Calculated properties

Within HISS, the (100) surface of BaCuCrAs2 (I-4m2) (8.1 Å film) is found to have a magnetic moment of 0.6 μB per atom. Within r2SCAN meta-GGA, a (001)-oriented surface of LuVO3 perovskite (5.1 Å thick film) is found to have an average distance from each atom to its closest neighbor of 1.971 Å, an extent of the slab's atomic coordinates along the surface normal of 4.138 Å and a smallest interatomic separation of 1.854 Å. A 2D sheet of RhPCl2 (P3m1, trigonal) (thickness of 3 layers) was studied in r2SCAN+rVV10, where its energy of cleavage equals 0.4 J/m2. A 2D sheet of Hf2SiAsTe2 (P-4m2, tetragonal) (1L) was studied in rVV10, where its near-Fermi-level density of states (DOS, window half-width ≈ 0.2 eV) equals 0.230 states/eV per atom.